DFT results

Calculations on CsN$_3$Zr$_2$ [P$\bar{3}$m1, trigonal] with r²SCAN yield a formation energy of -1.4 eV per atom.
With r²SCAN, we obtain for Zn5InTe6 [P3m1] a formation energy of -0.5 eV per atom.
With r2SCAN+U, we obtain for RhVO4 [C2/m] a formation energy of -1.8 eV per atom.
Calculations on Au$_4$Ba$_2$K [I$\bar{4}$2d, tetragonal] with r²SCAN yield a formation energy of -0.6 eV per atom.
With r²SCAN, we obtain for AlCu$_{22}$Yb$_6$ [Fm$\bar{3}$m, cubic] a formation energy of -0.2 eV per atom.
Calculations on Cs$_3$O$_{16}$Ti$_8$ [C2/m, monoclinic] with r²SCAN yield a formation energy of -3.1 eV per atom.
With r²SCAN, we obtain for HgLi$_2$O$_4$Si [Pnma, orthorhombic] a formation energy of -2.1 eV per atom.
Calculations on SnIrTe [P21/c] with r2SCAN+rVV10 yield a formation energy of -0.4 eV per atom.
Calculations on Se$_5$SrZn$_4$ [P2$_1$3, cubic] with r²SCAN yield a formation energy of -1.1 eV per atom.
Calculations on β-IrTi [Pm$\bar{3}$m, cubic] with r²SCAN yield a formation energy of -0.8 eV per atom.
Calculations on Cu$_2$O$_7$Si$_3$ [Cmc2$_1$, orthorhombic] with r2SCAN+U+rVV10 yield a formation energy of -2.4 eV per atom.
Calculations on Ge$_2$InRh$_2$ [P$\bar{3}$m1, trigonal] with PBEsol yield a formation energy of -0.4 eV per atom.
With r2SCAN+U+rVV10, we obtain for Ag$_2$MnO$_6$Te [R3, rhombohedral] a formation energy of -1.1 eV per atom.
Calculations on Li$_2$Mg$_{30}$O$_{39}$Zn$_8$ [Cmmm, orthorhombic] with r²SCAN yield a formation energy of -2.6 eV per atom.
With r²SCAN, we obtain for MoCrAl3Si [Pc] a formation energy of -0.2 eV per atom.
With r2SCAN+U, we obtain for BaK$_2$Ni$_2$O$_9$Te [P6$_3$/mmc, hexagonal] a formation energy of -1.5 eV per atom.